Simulation summary

Formula & Symmetry & Theory & Work function [eV] \\
\hline
Y$_2$GaSn(012) & P2$_1$/m, No. 11 & r2SCAN meta-GGA & 3.81 \\
Cu$_2$SnSeS$_2$(310) & Cmc2$_1$, No. 36 & r²SCAN+rVV10 & 5.26 \\